{"compound": "O vacancy with added F near the amorphous Al2O3/amorphous InGaZnO4 interface", "system": "in the amorphous InGaZnO4, 6.4 Å away from interface 1", "method": "r²SCAN", "remark": "one site in one model; the defect moves or rebonds away from this site; a lower structure may be missing; not checked against measurements", "F dissociation energy to interstitial F 6.3 Å into a-InGaZnO4, E_F at the VBM of a-InGaZnO4 [eV]": -0.33, "binding energy relative to interstitial F 6.3 Å into amorphous InGaZnO4, bound positive, midgap Fermi level of amorphous InGaZnO4 [eV]": 0.45}
{"compound": "bare α-Al2O3(0001)", "system": "recoil ejection of Al from the surface, kick along the outward normal to the Al atom, which has 3 Al-O bonds to the surface and is outermost, 1.37 nm² cell at 0 K", "method": "r2SCAN molecular dynamics", "remark": "not checked against measurements", "threshold energy for recoil ejection [eV]": 16.9, "E_th(recoil)/E_removal(frozen atoms)": 1.18}
{"compound": "substitutional Ni on one Si site 4.5 Å below the Si-terminated IrSi(011) surface", "system": "shortest axis b, longest axis c", "method": "BEEF-vdW on rescaled rev-vdW-DF2 geometries", "remark": "the same calculation in rev-vdW-DF2 missed its lab check on pure metals", "substitutional defect formation energy E_f (μ_Ni from ferromagnetic bulk Ni, μ_Si from bulk Si) [eV]": 2.63}
{"compound": "formation of [Sn(SO4)(OH)2(H2O)3] from [Sn(OH)4(H2O)2], HSO4⁻ and H⁺ in aqueous solution with release of H2O", "system": "ligand, in any protonation state: sulfate", "method": "PBE0-D3(BJ)/SMD//B3LYP-D4 with 12 explicit outer waters", "remark": "not checked against measurements, and ωB97M-V/SMD's mean absolute error on binding constants is 1.8 log units", "log K at 25 °C": 4.0}